LaIrAs2 (R-3m), (11-20) surface, 6.1 Å film by HSE06 => density of states within about 0.2 eV of the Fermi level 0.424 states/eV per atom
(101̄0) TaAu₅ surface (P6̄2m), 17.1 Å film by HSE06 => density of states within about 0.2 eV of the Fermi level 0.366 states/eV per atom
(101̄0) PdCu surface (R3̄m), 9.3 Å film by PBEsol => density of states within about 0.2 eV of the Fermi level 0.678 states/eV per atom
(100) Ti₂NbPd₈ surface (C2/m), 13.2 Å film by r2SCAN+rVV10 => density of states within about 0.2 eV of the Fermi level 0.661 states/eV per atom
(101̄0) ScPtSn surface (P6₃mc), 7.8 Å film by HSE06 => density of states within about 0.2 eV of the Fermi level 0.511 states/eV per atom
InGa₃AsSb₃ (R3m) by SOGGA => density of states within about 0.2 eV of the Fermi level 0.062 states/eV per atom
Sc₃Zr, thin (0001)-oriented layer, about 8 Å thick, with Y for the outermost Sc by r2SCAN => density of states within about 0.2 eV of the Fermi level 1.436 states/eV per atom
(100) SrRhNiSb₂ surface (P4/nmm), 4.5 Å film by HSE06 => density of states within about 0.2 eV of the Fermi level 0.549 states/eV per atom
ScRh₂Si (I4/mmm) by optB88-vdW => density of states within about 0.2 eV of the Fermi level 0.297 states/eV per atom, mean Fermi velocity 6.253 10⁵ m/s
(101̄0) PdPtSb₂ surface (P3̄m1), 10.7 Å film by PBEsol (remark: doubtful) => density of states within about 0.2 eV of the Fermi level 0.500 states/eV per atom
(110) Ra₂SrPtO₆ surface (Fm3̄m), 6.1 Å film by PBEsol => density of states within about 0.2 eV of the Fermi level 1.038 states/eV per atom
Hf2Zn2Ga (Cmmm), (110) surface, 12.0 Å film by mTASK => density of states within about 0.2 eV of the Fermi level 0.631 states/eV per atom
TaBSe (R3̄m), isolated sheet, 2 layers by LDA => density of states within about 0.2 eV of the Fermi level 0.210 states/eV per atom
NiAgBi2 (P-3m1), (11-20) surface, 12.9 Å film by vdW-DF-cx (remark: doubtful) => density of states within about 0.2 eV of the Fermi level 0.461 states/eV per atom
TaNiCu (P6̄m2) by r2SCAN => density of states within about 0.2 eV of the Fermi level 0.668 states/eV per atom, mean Fermi velocity 4.602 10⁵ m/s
La5P4Sb (C2/m) by HSE06 => density of states within about 0.2 eV of the Fermi level 0.047 states/eV per atom